tetragonal lead calcium telluride (Pb4CaTe5) (I4/mmm) by r²SCAN+SOC → hole effective mass mh* harmonically averaged over directions 0.086 m₀
Zn3BiI3 (Pm) by MS-PBEl → hole effective mass mh* harmonically averaged over directions 0.110 m₀
monoclinic ordered Mg0.25Zn0.25Cd0.5Te (Cm) by PBEsol+D3(BJ) → hole effective mass mh* harmonically averaged over directions 0.237 m₀, enthalpy of mixing ΔH_mix from the Cm end members MgCdTe2 and ZnCdTe2 5.953 meV/atom
beta-strontium cyanamide, under 2 GPa pressure by TPSS → hole effective mass mh* harmonically averaged over directions 0.878 m₀
monoclinic magnesium beryllium selenide (Mg2BeSe3) (Cc) by PBEsol → hole effective mass mh* harmonically averaged over directions 0.502 m₀, Hill-averaged shear modulus GH 22.21 GPa, E_Hill 58.84 GPa, Voigt-Reuss-Hill Poisson ratio ν_VRH 0.325, polycrystalline longitudinal sound velocity 4.877 km s⁻¹
rhombohedral sodium gallium indium chloride (NaGaIn2Cl6) (R-3) by optB88-vdW → hole effective mass mh* harmonically averaged over directions 1.184 m₀
tetragonal ZnLi2SiS4 (I-42m) by vdW-DF2 → hole effective mass mh* harmonically averaged over directions 1.401 m₀, Hill-averaged shear modulus GH 23.91 GPa, E_Hill 61.00 GPa, elastic stiffness constant C11 69.77 GPa, elastic stiffness constant C12 41.35 GPa
Be2CdHgTe4 (I-4) by r2SCAN → hole effective mass mh* harmonically averaged over directions 0.325 m₀
RbLaSeTe (R3m) by TASK → hole effective mass mh* harmonically averaged over directions 0.759 m₀
rhombohedral GaCuC4P3N (R3m) by GAM → hole effective mass mh* harmonically averaged over directions 2.003 m₀
tetragonal lanthanum lutetium gold oxide (La3LuAu4O4) (I4mm) by r²SCAN+D3(BJ) (remark: doubtful: the gap is so narrow that the bands may be inverted) → hole effective mass mh* harmonically averaged over directions 0.298 m₀
monoclinic ordered MgMnS1.5Te0.5 (Pm) by r2SCAN → hole effective mass mh* harmonically averaged over directions 0.504 m₀, maximum site-projected spin moment 4.257 μB
orthorhombic calcium tin telluride (Ca2SnTe3) (Immm) by PBEsol (remark: doubtful) → hole effective mass mh* harmonically averaged over directions 0.299 m₀
tetragonal CdCuAgSiS4 (I-4) by AK13 → hole effective mass mh* harmonically averaged over directions 0.942 m₀
monoclinic HgSr2O2Br2 (C2/m) by r2SCAN (remark: doubtful: two programs disagree under PBEsol) → hole effective mass mh* harmonically averaged over directions 2.630 m₀
cubic lithium tantalum osmium silicide (LiTaOsSi) (F-43m) by PBEsol → hole effective mass mh* harmonically averaged over directions 0.497 m₀, Hill-averaged shear modulus GH 102.5 GPa, E_Hill 265.9 GPa, elastic stiffness constant C11 300.2 GPa, elastic stiffness constant C12 177.0 GPa